Computed values

Ca3SiO5 in P63mc, F substituting for O (site 3 of 3), 1 in 20 / DFT (PBEsol) / substitution energy: 2.07 eV
monoclinic ordered AlAs0.8Sb0.2 in #8, neutral point defect V_Al (site 5 of 5), supercell size: 50 atoms, reference: pure elements / r2SCAN+D4 (remark: doubtful: it includes the strain energy of another functional's geometry) / defect formation energy: 4.15 eV
monoclinic K2HgTe2 in #12 / SG4 (remark: doubtful: it includes the strain energy of another functional's geometry) / energy of formation: -0.63 eV per atom
orthorhombic MoSeTe in #58 / r2SCAN meta-GGA (remark: doubtful: it includes the strain energy of another functional's geometry) / energy of formation: -0.50 eV per atom
monoclinic Fr2ZnTe2 in #15, neutral point defect H_i, supercell size: 30 atoms / PBEsol+SOC / net spin moment of the cell: 0.965 μB / largest orbital moment on one atom, in size: 0.007 μB
cubic Mn3Ir(1 1 1) slab in #221, 8.2-Å-thick slab / DFT (PBEsol) (remark: doubtful) / work function: 5.16 eV
tetragonal In2SbSe in #123 / MACE-MPA-0 (machine-learned potential) / bulk modulus: 46 GPa
triclinic Ni2PdSn4 in #1 / MACE-MPA-0 (machine-learned potential) / bulk modulus: 95 GPa